{"formula": "Y4PS3", "sg": "Pm-3m", "xc": "LDA", "remark": "doubtful", "energy of mixing from YS and YP in the Fm-3m structure [meV/atom]": -40.86}